Simulation summary

crystal	system	method	remark	result
reaction Si(CH3)(OC(CH3)(CHC(CH3)(O)))* → acac* + SiCH3* on Ni(111)	acac: acetylacetonate	r²SCAN+rVV10//rev-vdW-DF2	not checked against measurements	reaction energy (each species adsorbed separately) 0.22 eV
surface dissociation step HCO* + * → CO* + H* on Al/Ni-terminated NiAl(110)	-	optB88-vdW//rev-vdW-DF2	not checked against measurements	reaction energy (each species adsorbed separately) -0.43 eV
splitting of chemisorbed Rh(CH₂CHCCH₂) into a rhodium adatom and adsorbed CH₂CHCCH₂ on Rh(211)	-	r²SCAN+rVV10//rev-vdW-DF2	this method puts whole depositions too far uphill; the slab's lower magnetic state isn't used	reaction energy (each species adsorbed separately) 0.20 eV
reaction Ru(CH2CHCH2)2(cod)* + H* → Ru(CH2CHCH2)(cod)* + CH3CHCH2* on Ru(0001)	cod: 1,5-cyclooctadiene	RPBE//rev-vdW-DF2	this method puts whole depositions too far uphill	reaction energy (each species adsorbed separately) -1.20 eV
the reaction MoI2* → MoI* + I* on Mo(321)	-	rev-vdW-DF2	this method puts whole depositions too far uphill	reaction energy (each species adsorbed separately) 0.05 eV
hydrogen-passivated silicon (001) surface with 2×1 periodicity	reaction BH3(g) + H* → BH2* + H2(g) (exchange with a surface group; the two bonds swap partners) at a surface Ge atom next to Ge, 2.36 nm² slab cell	rev-vdW-DF2//r²SCAN+rVV10	not checked against measurements	reaction energy (from the separated reactants to the separated products) -0.39 eV
amorphous SiO2 with 4.1 OH per nm²	reaction O-H* + SiH3Cl → O-SiH3* + HCl, 1.45 nm² cell	ωB97M-V//r²SCAN+rVV10	not checked against measurements; one patch of a glass that a learned potential made; the reference surface relaxed to a lower form; the slab has a lower form	reaction energy (from the separated reactants to the adsorbed products) -0.49 eV; reaction energy (from the separated reactants to the separated products) -0.13 eV; desorption energy of the gaseous product 0.35 eV
SiHI₂* dissociation to SiHI* + I* over the Ru/Si-terminated CsCl-type RuSi(110) slab	-	r²SCAN+rVV10//rev-vdW-DF2	not checked against measurements	reaction energy (each species adsorbed separately) 0.08 eV